When C9H10N4O2S (#2) is calculated with r2SCAN+rVV10, the theoretical minimum direct energy gap is 1.42 eV.